Formula  Space group  Method  Static relative permittivity
lanthanum fluoride molybdate (LaMoO4F)  C2/m  DFT-r2SCAN  8
ferrous iodide (FeI2)  C2/m  r2SCAN+U+rVV10 and HSE06  8
Cs2TaCl6  Fm-3m  r2SCAN+rVV10 and HSE06  5
CaFe2F10  Pc  r2SCAN+U and HSE06  6